When Sn2GeSiO8 (P2/m) (+1.5% biaxial strain in the (001) plane) is calculated with PBE, the conduction-band effective mass is 0.22 m_0.

When B1 scandium(III) nitride is calculated with PBE, the GH is 156.2 GPa, the Young's modulus E in the Hill approximation is 371.6 GPa, the C11 is 387.4 GPa, the C12 is 105.0 GPa, the C44 is 167.2 GPa and the isotropic Poisson ratio (VRH) is 0.189.